Crystal; Space group; Functional; E_f [eV/atom]
AcBr6Cs2Rb; P21/c, #14; r2SCAN+rVV10; -2.15
AgCrCl6; C2/m; r2SCAN+U+rVV10; -0.82
Mg2FeNbO6; R3; r2SCAN+U; -2.71
C20H26N4NiO8; P-1; r2SCAN+rVV10; -0.30